Computed values

1. OH-terminated amorphous InGaZnO4 (6.9 OH nm⁻²), band of the bend of OH bonded to Ga (one mode per cell) at the reacting site before the step O-SiH2(NHtBu)* + H2O → O-SiH2(OH)* + tBuNH2 (earlier: SiH2(NHtBu)2 binds at O-H and loses NHtBu as tBuNH2), 1.2 nm² per periodic cell: r2SCAN+rVV10 (remark: such values missed their lab check in r2SCAN+rVV10; one small patch, and a learned potential made the glass) harm. freq. 844 cm⁻¹
2. otherwise hydrogen-covered silicon (110) face, band of the bend of SiH bonded to three Si (the lower in wavenumber of 2 such; one mode per cell) at the reacting site after the step Si2H6(g) → SiH3* + SiH3* (at two bonded surface atoms (bare Si and bare Ge)), 1.3 nm² per periodic cell: rev-vdW-DF2 (remark: the product may have lower forms) harm. freq. 588 cm⁻¹
3. clean Rh(111), band of the up-and-down vibration of H bonded to three Rh (one mode per cell) at the reacting site after the step H2O → OH* + H* (H2O dissociates at a bond to H), 1.0 nm² per periodic cell: PBEsol (remark: such values missed their lab check in r2SCAN+rVV10; the product may have lower forms) harm. freq. 1138 cm⁻¹
4. α-cristobalite SiO2(101) surface with 4.9 single silanol groups per nm², band of the O-H stretch of hydrogen-bonded OH bonded to Si (the higher in wavenumber of 2 such; one mode per cell) at the reacting site after the step Hf-O-H* + InMe3 → Hf-O-InMe2* + CH4 (earlier: HfCl4 binds at O-H and loses Cl as HCl, then H2O replaces the grafted group's Cl with OH, releasing HCl (three times)), 1.6 nm² per periodic cell: r2SCAN+rVV10 (remark: such values missed their lab check in r2SCAN+rVV10; the product may have lower forms) harm. freq. 3415 cm⁻¹, harmonic frequency with H replaced by D 2493 cm⁻¹
5. 4H-SiC(0001) with one Si–OH bond at every outermost Si atom, band of the bend of OH bonded to Si (7 modes per cell) at the reacting site before the step O-H* + Hf(NMe2)4 → O-Hf(NMe2)3* + HNMe2, 1.0 nm² per periodic cell: rev-vdW-DF2 (remark: an idealized termination) intensity-weighted average harmonic wavenumber 1026 cm⁻¹
6. alpha-Al2O3 in R-3c, Si on Al's site next to interstitial O, charge -1, C1 symmetry, local vibrational mode: the highest of 2: r2SCAN (remark: its lab check passed, but had no case like this) harm. freq. 988 cm⁻¹, harmonic wavenumber for a supercell of 80 lattice sites with single-k-point sampling 993 cm⁻¹, harmonic LVM frequency ω with ³⁰Si instead of ²⁸Si as the defect Si atom 986 cm⁻¹, harmonic vibrational frequency with ¹⁸O substituted for ¹⁶O at the defect O atom 978 cm⁻¹, harmonic LVM frequency with one ¹⁶O located 1.70 Å from the defect Si replaced by ¹⁸O 970 cm⁻¹
7. ordered Hf0.5Zr0.5O2 in Pc, No. 7, Sr–N defect pair (SrHf–NO), polar orthorhombic phase, Hf and Zr in alternate (001) planes, charge +2, at a 3-fold site of O, C1 symmetry, local vibrational mode: the highest of 2: HSE06 at r2SCAN's lattice (remark: its lab check passed, but had no case like this) harm. freq. 1221 cm⁻¹
8. HfO2 in Pca21, No. 29, N–C defect pair (NO–CO), charge +3, at a 3-fold site of O, C1 symmetry, local vibrational mode: the highest of 2, shared by the defect's C and N: RPBE at r2SCAN's lattice (remark: its lab check passed, but had no case like this; the structure may be metastable in r2SCAN) harm. freq. 1528 cm⁻¹
9. Ge, Mg on a lattice site (MgGe), at the measured lattice, charge -2, Td symmetry, local vibrational mode: the only one, 3-fold degenerate: r2SCAN (remark: the cell may be too small) harm. freq. 364 cm⁻¹, harmonic wavenumber for a supercell of 64 lattice sites with single-k-point sampling 374 cm⁻¹, harmonic frequency with ²⁶Mg replacing ²⁴Mg at the defect's Mg site 354 cm⁻¹
10. AlN, H–C defect pair (H(i)–C(N)), charge +4, C1 symmetry, local vibrational mode: the 2nd highest of 4, a bend or wag of H across its bond to C: r2SCAN (remark: the structure may be metastable in r2SCAN) harm. freq. 1344 cm⁻¹, harmonic frequency with ¹³C substituted for ¹²C at the defect C atom 1341 cm⁻¹, harmonic wavenumber after ¹⁴N → ¹⁵N isotope substitution at an N site 1.50 Å from the defect C atom 1342 cm⁻¹
11. bare Ru(0001), gain peak (mostly the symmetric stretch of H bonded to Ru and Si) in the infrared difference spectrum (after less before, reacting groups only, field normal to the surface, 20 cm-1 line width) of the step SiH3(NiPr2) → SiH3* + NiPr2*, 1.0 nm² cell: r2SCAN+rVV10 (remark: such values missed their lab check in r2SCAN+rVV10; the product may have lower forms) harm. freq. 1725 cm⁻¹
12. wurtzite GaN in P63mc, In on Ga's site next to Li on Ga's site, charge -2, Cs symmetry, local vibrational mode: the 2nd highest of 9, mostly of atoms other than the defect's Li: RPBE at r2SCAN's lattice (remark: may lie within the host's longitudinal optical band) harm. freq. 738 cm⁻¹
13. clean Mo(110), band of the antisymmetric Mo-N stretch of N bonded to C and three Mo (the higher in wavenumber of 2 such; one mode per cell) at the reacting site after the step NMe2* → NMe* + CH3* (earlier: NMe2 is adsorbed alone), 1.1 nm² per periodic cell: r2SCAN+rVV10 (remark: such values missed their lab check in r2SCAN+rVV10; the product may have lower forms) harm. freq. 411 cm⁻¹, harmonic frequency with H replaced by D 398 cm⁻¹
14. β-Si3N4(0001) with 6.0 NH2 and 6.0 NH per nm², band of the Mo-N stretch of N bonded to Mo and Si (mixed with the twist of NH2 bonded to two Si; Si-N stretch of N bonded to Mo and Si; one mode per cell) at the reacting site after the step N-H* + MoCl5 → N-MoCl4* + HCl, 1.5 nm² cell: rev-vdW-DF2 (remark: such values missed their lab check in r2SCAN+rVV10; other bonds also changed, which the equation doesn't show; the product may have lower forms) harm. freq. 1059 cm⁻¹
15. clean Ir(111), band of the antisymmetric deformation of CH3 bonded to Ir (2 modes per cell) at the reacting site before the step Me* → CH2* + H* (earlier: Me is adsorbed alone), 1.0 nm² per periodic cell: PBEsol (remark: such values missed their lab check in r2SCAN+rVV10) intensity-weighted average harmonic wavenumber 1352 cm⁻¹
16. GaAs, Si–Cu defect pair (SiGa–CuGa), charge -1, Cs symmetry, local vibrational mode: the 3rd highest of 3: HSE06 at r2SCAN's lattice harmonic wavenumber for a supercell of 64 lattice sites with single-k-point sampling 368 cm⁻¹
17. hexagonal La2O3 in P-3m1, No. 164, vacancy–N defect pair (VLa–NO), charge +4, at a 4-fold site of O, C1 symmetry, local vibrational mode: the 2nd highest of 6: PBEsol at r2SCAN's lattice (remark: its lab check passed, but had no case like this) harm. freq. 1312 cm⁻¹
18. CdTe, F on the Te site (FTe), charge +1, C2v symmetry, local vibrational mode: the 2nd highest of 2: HSE06 at r2SCAN's lattice harmonic wavenumber for a supercell of 64 lattice sites with single-k-point sampling 202 cm⁻¹
19. clean W(110), band of the bend of CH bonded to two C and W (mixed with the C-C stretch of CH bonded to two C and W; the 4th highest in wavenumber of 7 such; 2 modes per cell) at the reacting site after the step aniline → NHPh* + H* (aniline dissociates at a bond to H), 1.1 nm² per periodic cell: r2SCAN+rVV10 (remark: such values missed their lab check in r2SCAN+rVV10; the product may have lower forms) intensity-weighted average harmonic wavenumber 962 cm⁻¹, harmonic frequency with H replaced by D 794 cm⁻¹
20. cubic Y2O3 in Ia-3, Ge on Y's site next to interstitial H, charge +2, C1 symmetry, further mode above the host's phonon bands: the 3rd highest of 3, largest on an O with 1 Ge, 3 Y and 4 O as neighbours: r2SCAN harm. freq. 636 cm⁻¹